Computed values

At the DFT-PBEsol level, monoclinic Cu8Ni4Sr (C2/m) shows an a of 9.591 Å, a b-axis lattice constant of 8.349 Å and a c of 4.730 Å. At the DFT-PBEsol level, a niobium substitutional on hafnium in rhombohedral Pd4Hf3 (R-3) (1 in 12) shows an a of 12.35 Å, a c of 5.495 Å, a doped-site bond distance d_avg, averaged over the 10 nearest neighbours of 2.817 Å and a relative change in volume per atom of -0.542 %.